Simulation summary

- clean monoclinic HfO2(001) slab, surface Hf atom (bonded to 6 O and H; 1.2 Å below the adsorbate-free surface's top heavy atom) beside intact adsorbed SiH4, coverage = 0.95/nm2: r2SCAN ΔSCF on r2SCAN+rVV10 geometries (remark: its lab check passed, but had no case like this; the surface is metastable, as it has a lower form; at best metastable, as a reacted form is lower; a bond of the surface opens; less sure for a transition metal in a compound) ΔBE(Hf 4f7/2) vs. the substrate peak 0.08 eV, initial-state contribution to the Hf 4f7/2 core-level shift relative to the substrate peak -0.04 eV, ΔBE_final(Hf 4f7/2) vs. substrate peak 0.12 eV